Calculated properties

delafossite PdCoO₂, substitutional Rh impurity at the Pd site (RhPd), 1 in 7 by PBEsol+DMFT → largest persistent d-electron local moment in the paramagnet 0.287 μ_B, maximum equal-time d-shell moment 1.376 μ_B
imiterite Ag₂HgS₂, (010) facet, 11.8 Å film by r2SCAN+SOC → calculated electronic band gap 1.1 eV
MgZrIrIn (F-43m) by LDA → calculated minimum vertical band gap 1.250 eV
FePt₂ (I4/mmm, no. 139), (001) facet, 17.0 Å film by WC → density of states within about 0.2 eV of the Fermi energy 0.821 states/eV per atom, near-E_F spin polarization -23.15 %, largest local magnetic moment (spin contribution) 2.928 μ_B, MAE per unit area of the film (positive for easy axis) 35.99 mJ/m², local orbital moment on the most magnetic species 0.066 μ_B
Ir₂Ni (Immm, no. 71), (110) facet, 13.0 Å film by r2SCAN → specific surface energy 2.3 J/m^2
InAlBP3 (Pmn21), Sn substituting for In, 1 in 4 by MGGAC → calculated width of the largest electronic gap close to E_F 0.750 eV, calculated E_LUMO − E_HOMO 0.000 eV
MgCdHgS₃ (Cm, no. 8), neutral Cd-on-Mg antisite (CdMg) (site 2 of 2), 24-atom cell, from the pure elements by r2SCAN → formation energy 1.7 eV
Sc6ZnTe2 (P-62m), Y substituting for Sc (12-fold site), 1 in 18 by HSE06 → density of states within about 0.4 eV of the Fermi energy 0.758 states/eV per atom
NbRu₃Si₂ (P4/mmm, no. 123), substitutional W impurity at the Nb site (WNb), 1 in 4 by LDA (remark: doubtful: it includes the strain energy of another functional's geometry) → ΔE_sub 0.4 eV
Hf5Se7Te3 (P3m1), neutral Te vacancy (site 3 of 3), 45-atom cell, from the pure elements by PET-OMAD-S (machine-learned potential) (remark: doubtful: it includes the strain energy of another functional's geometry) → formation energy 2.3 eV
Sb2AsS2 (C2/m), Ga substituting for As, 16.7% Ga by SCAN → calculated width of the largest electronic gap close to E_F 0.622 eV, calculated E_LUMO − E_HOMO 0.622 eV
LaCoBN (P4/nmm, no. 129), (100) facet, 12.9 Å film by HSEsol+SOC (remark: doubtful: it includes the strain energy of another functional's geometry) → specific surface energy 2.1 J/m^2